First-principles data

- tetragonal Cd1 Hg2 Mg1 Se4 [I-42m, No. 121], +1.6% axial strain in the [100] direction: PBE0 lowest ω_opt(Γ) (< 0 if imaginary) 26.30 cm⁻¹
- monoclinic Al2 Ga2 P3 Sb1 [C2, No. 5], P = 6 GPa: PET-OMat-S (machine-learned potential) lowest ω_opt(Γ) (< 0 if imaginary) 74.74 cm⁻¹